First-principles data

Hf2VSnS8 [P2/m], sheet, 2 layers | vdW-DF-C09 | calculated E_g 0.00 eV
CaAgBi [P63mc], (10-10) surface, 4.2 Å film | HSE | calculated E_g 0.91 eV
Cu9Ag [Cmmm], (100) surface plane, 7.3 Å film | r²SCAN+SOC | calculated E_g 0.00 eV
InPt3 [P63/mmc] | GGA-PBEsol | calculated E_g 0.00 eV [observed: InPt3 (Cu3Au type, Pm-3m): band gap = 0 eV (a metal, no gap)]
RhPd4Ni4, (100) film, about 8 Å thick (on the ordered crystal's own axes), with Co for the outermost Ni | HSE | calculated E_g 0.00 eV
Sr2CN2F2 [P-3m1], (11-20) surface, 6.0 Å film | r²SCAN+D4 | calculated E_g 3.07 eV
WSrO4 [P2/c] | r²SCAN | calculated E_g 3.68 eV
Sc4AgZn5 [P4/mmm], (110) surface, 9.3 Å film | r²SCAN+SOC | calculated E_g 0.00 eV
PbN3Br [Pnma], (010) surface plane, 6.3 Å film | WC | calculated E_g 2.25 eV
SnAg3Ba [I4mm], (100) surface plane, 5.0 Å film | HSE | calculated E_g 0.00 eV
Al3Ag4 [R3m], (11-20) surface plane, 5.8 Å film | HSE | calculated E_g 0.00 eV
TiIn2O3 [Pnma] | HLE17 | calculated E_g 1.51 eV